DFT results

With PBEsol on HSE06 geometries, we obtain for the vacancy-W pair (VIn–WIn) in bixbyite indium oxide (charge +1, spin 1/2, on the In site with 6 O at a mean 2.18 Å and the In site with 6 O at a mean 2.19 Å, about C1 symmetry, nucleus: In with 6 O at 2.15 to 2.20 Å, 4.51 Å from the atom with the most spin) (remark: this charge is never the stable one; the isotropic part lacks core polarization) an A_iso(¹¹⁵In) of -40.2 MHz and a ¹¹⁵In anisotropic HF coupling A_aniso (A∥ = A_iso + 2A_aniso) of 1.89 MHz.